First-principles data

Task: estimate the r²SCAN result for a (10-10) film of CaGa2 (about 8 Å thick, with Al for the outermost Ga).
Answer: theoretical band gap 0.00 eV

Q: What does PBEsol give for the (11-20) surface of HfMoCN [P3m1] (9.0 Å film)?
A: The work function is 4.07 eV.

Task: estimate the PBEsol result for a (101)-oriented surface of tetragonal cadmium indium selenide [I$\bar{4}$2m] (film thickness 5.2 Å).
Answer: mean distance to the nearest neighbour 2.602 Å, distance between the film's outermost nuclei 3.729 Å and shortest distance between two atoms 2.569 Å

Task: estimate the PBEsol result for a neutral Va$_{Zr}$ center in hexagonal ZrWAlC [P$\bar{6}$m2] (cell size N$_{atoms}$ = 32).
Answer: mean outward shift of the defect site's first shell of neighbours -0.018 Å and largest shift of a host atom 0.097 Å

Task: estimate the RPBE result for a two-dimensional crystal of MoW$_2$Te$_6$.
Answer: electron affinity 3.44 eV

Q: What does PBEsol give for rhombohedral AlIn$_2$GaO$_6$ [R3]?
A: The volume is 10.9 Å³ per atom.

Task: estimate the PBE+D3(BJ) result for a two-dimensional crystal of 3R-molybdenum diselenide (3 ML).
Answer: mean electron mass 0.67 electron masses

Q: What does LDA give for a (110)-oriented surface of tetragonal RbNaF$_2$ [P4/mmm] (film thickness 10.6 Å)?
A: The ionization potential is 5.76 eV.